Computed values

1. trigonal Be2Cd4SeTe5 (space group P3m1, No. 156): DFT-PBEsol bulk modulus 47 GPa
2. tetragonal Zr6WPt (space group I4/mmm, No. 139): hybrid DFT (HSE06) bulk modulus 119 GPa
3. YScAlN3 (space group P3m1): LAK bulk modulus 204 GPa
4. In6Te3SeS2 (space group P1): HSE06+D3(BJ) bulk modulus 35 GPa
5. monoclinic CdAt3 (space group C2, No. 5): PET-MAD-S 1.6 (machine-learned potential) bulk modulus 8 GPa
6. La2Br4ICl (space group Amm2): DFT (r2SCAN) bulk modulus 15 GPa
7. tetragonal LiSr2CuO4 (space group P4/mmm, No. 123): SG4 bulk modulus 99 GPa
8. orthorhombic VWIrPt (space group Pmmm, No. 47): DFT-PBEsol bulk modulus 319 GPa
9. orthorhombic CuIr3 (space group Cmmm, No. 65): DFT-PBEsol bulk modulus 324 GPa
10. cubic Cu3In (space group Pm-3m, No. 221): PET-OMAD-S (machine-learned potential) bulk modulus 116 GPa
11. hexagonal Nb2CSi (space group P6_3/mmc, No. 194): PET-OMAD-S (machine-learned potential) bulk modulus 198 GPa
12. tetragonal Al2CO (space group I-42d, No. 122): PET-OMat-S (machine-learned potential) bulk modulus 149 GPa
13. TiNb3C2N2 (space group P4/mmm): PET-OMat-S (machine-learned potential) bulk modulus 279 GPa
14. tetragonal FeInAl2 (space group I4/mmm, No. 139): SevenNet-0 (machine-learned potential) bulk modulus 81 GPa
15. tetragonal Rh2CuSi2 (space group P4/mbm, No. 127): DFT-PBEsol bulk modulus 218 GPa
16. rhombohedral MnWF6 (space group R-3, No. 148): DFT-PBEsol bulk modulus 8 GPa
17. orthorhombic Mg4BeSe2Te3 (space group Imm2, No. 44): HSEsol bulk modulus 47 GPa
18. MgAl2Se4 (space group I-42m): DFT-PBEsol bulk modulus 39 GPa
19. orthorhombic V3Mo (space group Cmcm, No. 63): MACE-MPA-0 (machine-learned potential) bulk modulus 212 GPa
20. Hf3NbC4 (space group Pm-3m): PET-OMAD-S (machine-learned potential) bulk modulus 248 GPa
21. orthorhombic NbMo2C2N (space group Amm2, No. 38): HISS bulk modulus 394 GPa
22. hexagonal TaMoRu3Ir3 (space group P-6m2, No. 187): PET-OMAD-S (machine-learned potential) bulk modulus 311 GPa
23. tetragonal Ti6Fe4ZnIn (space group I4/mmm, No. 139): MACE-MPA-0 (machine-learned potential) bulk modulus 126 GPa
24. orthorhombic Cd2ZnSeTe2 (space group Cmc2_1, No. 36): PET-MAD-S 1.6 (machine-learned potential) bulk modulus 44 GPa
25. rhombohedral KSbSe2 (space group R-3m, No. 166): DFT-PBEsol bulk modulus 37 GPa
26. orthorhombic Y3PS2 (space group Immm, No. 71): hybrid DFT (HSE06) bulk modulus 96 GPa
27. MgZn2P2 (space group P-3m1): SevenNet-l3i5 (machine-learned potential) bulk modulus 71 GPa
28. monoclinic AlScGe2O7 (space group C2, No. 5): DFT-PBEsol bulk modulus 153 GPa
29. tetragonal W2GeSi3 (space group P4/mmm, No. 123): PET-OMAD-S (machine-learned potential) bulk modulus 208 GPa
30. cubic HfTiMoPd (space group F-43m, No. 216): PET-OMat-S (machine-learned potential) bulk modulus 162 GPa
31. orthorhombic Ti3Mo (space group Cmcm, No. 63): PET-OMAD-S (machine-learned potential) bulk modulus 123 GPa
32. rhombohedral NaLiAl2O4 (space group R-3m, No. 166), (1,1) superlattice: PET-MAD-S 1.6 (machine-learned potential) bulk modulus 145 GPa